Computed values

r²SCAN + a Boltzmann size-effect model predicts that epsilon-Ti2N (P42/mnm) (averaged over orientations, single crystal with fully diffuse surfaces) (remark: not checked against measurements; its bulk resistivity comes from a calculation that missed its lab check) has a ρ_film (5 nm, 295 K) of 45.9 μΩ-cm, a ρ_film (10 nm, 295 K) of 37.4 μΩ-cm, a ρ_film (20 nm, 295 K) of 33.1 μΩ-cm and a ρ_film (50 nm, 295 K) of 30.7 μΩ-cm.
r²SCAN + a Boltzmann size-effect model predicts that B2 MgAu ((001) top surface, current along [100], single crystal with fully diffuse surfaces) (remark: not checked against measurements; its bulk resistivity comes from a calculation that missed its lab check) has a ρ_film (5 nm, 295 K) of 13.5 μΩ-cm, a ρ_film (10 nm, 295 K) of 9.78 μΩ-cm and a ρ_film (20 nm, 295 K) of 7.76 μΩ-cm.
RPBE + a Boltzmann size-effect model gives tetragonal Pt2Si (averaged over orientations, single crystal with fully diffuse surfaces) (remark: not checked against measurements; its bulk resistivity comes from a calculation that missed its lab check) a ρ_film (5 nm, 295 K) of 17.6 μΩ-cm, a ρ_film (10 nm, 295 K) of 11.7 μΩ-cm, a ρ_film (20 nm, 295 K) of 8.46 μΩ-cm and a ρ_film (50 nm, 295 K) of 6.25 μΩ-cm.
r²SCAN + a Boltzmann size-effect model gives CaCo2Si2 (I4/mmm) ((101) top surface, current along [010], single crystal with fully diffuse surfaces) (remark: not checked against measurements; its bulk resistivity comes from a calculation that missed its lab check) a ρ_film (5 nm, 295 K) of 34.4 μΩ-cm, a ρ_film (10 nm, 295 K) of 24.4 μΩ-cm and a ρ_film (20 nm, 295 K) of 19.0 μΩ-cm.
PBEsol + a Boltzmann size-effect model predicts that ε-Au3In (averaged over orientations, single crystal with fully diffuse surfaces, with the a axis shorter than b) (remark: not checked against measurements; its bulk resistivity comes from a calculation that missed its lab check) has a ρ_film (5 nm, 295 K) of 18.5 μΩ-cm, a ρ_film (10 nm, 295 K) of 14.1 μΩ-cm, a ρ_film (20 nm, 295 K) of 11.7 μΩ-cm and a ρ_film (50 nm, 295 K) of 10.3 μΩ-cm.
r²SCAN + a Boltzmann size-effect model predicts that L21 Ru2NbAl ((001) top surface, current in that plane and perpendicular to [110], single crystal with fully diffuse surfaces) (remark: not checked against measurements; its bulk resistivity comes from a calculation that missed its lab check; it has a gap in HSE06, so may be no metal) has a ρ_film (5 nm, 295 K) of 154 μΩ-cm, a ρ_film (10 nm, 295 K) of 109 μΩ-cm and a ρ_film (20 nm, 295 K) of 81.9 μΩ-cm.
r²SCAN with spin–orbit coupling + a Boltzmann size-effect model predicts that Li2RhGa (F-43m) (averaged over orientations, single crystal with fully diffuse surfaces) (remark: not checked against measurements; its bulk resistivity comes from a calculation that missed its lab check) has a ρ_film (5 nm, 295 K) of 17.2 μΩ-cm, a ρ_film (10 nm, 295 K) of 12.8 μΩ-cm, a ρ_film (20 nm, 295 K) of 10.5 μΩ-cm and a ρ_film (50 nm, 295 K) of 9.13 μΩ-cm.
r²SCAN + a Boltzmann size-effect model gives Li2PdIn (F-43m) ((111) top surface, current along [10-1], single crystal with fully diffuse surfaces) (remark: not checked against measurements; its bulk resistivity comes from a calculation that missed its lab check) a ρ_film (5 nm, 295 K) of 17.2 μΩ-cm, a ρ_film (10 nm, 295 K) of 12.7 μΩ-cm and a ρ_film (20 nm, 295 K) of 10.4 μΩ-cm.
r²SCAN + a Boltzmann size-effect model gives TaB (Cmcm) ((111) top surface, current in that plane and perpendicular to [10-1], single crystal with fully diffuse surfaces) (remark: not checked against measurements; its bulk resistivity comes from a calculation that missed its lab check) a ρ_film (5 nm, 295 K) of 19.5 μΩ-cm, a ρ_film (10 nm, 295 K) of 14.2 μΩ-cm and a ρ_film (20 nm, 295 K) of 11.2 μΩ-cm.
r²SCAN + a Boltzmann size-effect model predicts that LiRhIn2 (Fm-3m) ((001) top surface, current in that plane and perpendicular to [110], single crystal with fully diffuse surfaces) (remark: not checked against measurements; its bulk resistivity comes from a calculation that missed its lab check) has a ρ_film (5 nm, 295 K) of 18.7 μΩ-cm, a ρ_film (10 nm, 295 K) of 13.9 μΩ-cm and a ρ_film (20 nm, 295 K) of 11.2 μΩ-cm.
r²SCAN + a Boltzmann size-effect model predicts that rock-salt ZrN (Fm-3m) ((110) top surface, current in that plane and perpendicular to [1-10], single crystal with fully diffuse surfaces) (remark: not checked against measurements; its bulk resistivity comes from a calculation that missed its lab check; the phonons aren't converged) has a ρ_film (5 nm, 295 K) of 19.7 μΩ-cm, a ρ_film (10 nm, 295 K) of 16.8 μΩ-cm and a ρ_film (20 nm, 295 K) of 15.4 μΩ-cm.
RPBE + a Boltzmann size-effect model gives C40 NbSi2 (P6222) (averaged over orientations, single crystal with fully diffuse surfaces) (remark: not checked against measurements; its bulk resistivity comes from a calculation that missed its lab check) a ρ_film (5 nm, 295 K) of 58.9 μΩ-cm, a ρ_film (10 nm, 295 K) of 48.0 μΩ-cm, a ρ_film (20 nm, 295 K) of 42.4 μΩ-cm and a ρ_film (50 nm, 295 K) of 39.1 μΩ-cm.
PBEsol + a Boltzmann size-effect model predicts that Pd2Be (I4/mmm) (averaged over orientations, single crystal with fully diffuse surfaces) (remark: not checked against measurements; its bulk resistivity comes from a calculation that missed its lab check) has a ρ_film (5 nm, 295 K) of 11.7 μΩ-cm, a ρ_film (10 nm, 295 K) of 8.03 μΩ-cm, a ρ_film (20 nm, 295 K) of 5.96 μΩ-cm and a ρ_film (50 nm, 295 K) of 4.59 μΩ-cm.
r²SCAN + a Boltzmann size-effect model gives YMgCu4 (F-43m) (averaged over orientations, single crystal with fully diffuse surfaces) (remark: not checked against measurements; its bulk resistivity comes from a calculation that missed its lab check) a ρ_film (5 nm, 295 K) of 26.3 μΩ-cm, a ρ_film (10 nm, 295 K) of 19.9 μΩ-cm, a ρ_film (20 nm, 295 K) of 16.5 μΩ-cm and a ρ_film (50 nm, 295 K) of 14.5 μΩ-cm.
r²SCAN + a Boltzmann size-effect model gives D022 Al3Hf ((111) top surface, current along [1-10], single crystal with fully diffuse surfaces, D022 structure) (remark: not checked against measurements; its bulk resistivity comes from a calculation that missed its lab check) a ρ_film (5 nm, 295 K) of 15.8 μΩ-cm, a ρ_film (10 nm, 295 K) of 12.6 μΩ-cm and a ρ_film (20 nm, 295 K) of 10.9 μΩ-cm.
r²SCAN + a Boltzmann size-effect model predicts that WC-type TaN ((10-11) top surface, current in that plane and perpendicular to [-12-10], single crystal with fully diffuse surfaces) (remark: not checked against measurements; its bulk resistivity comes from a calculation that missed its lab check) has a ρ_film (5 nm, 295 K) of 300 μΩ-cm, a ρ_film (10 nm, 295 K) of 188 μΩ-cm and a ρ_film (20 nm, 295 K) of 123 μΩ-cm.